{"compound": "LiNbIrAl", "space_group": "No. 216", "method": "MVS", "direction-averaged hole mass mh (harmonic mean) [m_e]": 0.252}
{"compound": "HfZr₂Pt₄As₄", "space_group": "No. 121", "method": "r²SCAN", "direction-averaged hole mass mh (harmonic mean) [m_e]": 0.262}
{"compound": "corundum-type indium oxide", "method": "BLYP", "direction-averaged hole mass mh (harmonic mean) [m_e]": 1.657}
{"compound": "Y₃Lu₃Ta₂O₁₄", "space_group": "No. 5", "system": "+2.4% shear strain between [010] and [001]", "method": "PBEsol", "direction-averaged hole mass mh (harmonic mean) [m_e]": 1.782, "strain energy [meV atom⁻¹]": 2.245, "σ_shear [GPa]": 2.318}
{"compound": "Cd5Hg3S7Te", "space_group": "Cm", "method": "PBEsol", "remark": "doubtful: the gap is so narrow that the bands may be inverted", "direction-averaged hole mass mh (harmonic mean) [m_e]": 0.114}
{"compound": "C₁₈H₁₂N₄", "space_group": "No. 2", "system": "at 1.5 GPa", "method": "SCC-DFTB+LJ (tight binding)", "remark": "doubtful", "direction-averaged hole mass mh (harmonic mean) [m_e]": 1.849}
{"compound": "C₂₂H₁₂S₄", "space_group": "No. 2", "method": "LDA", "remark": "doubtful", "direction-averaged hole mass mh (harmonic mean) [m_e]": 4.244}
{"compound": "C6H2B2Cl2O4", "space_group": "P-1", "system": "at 1 GPa", "method": "PBEsol+D3(BJ)", "remark": "doubtful", "direction-averaged hole mass mh (harmonic mean) [m_e]": 1.650}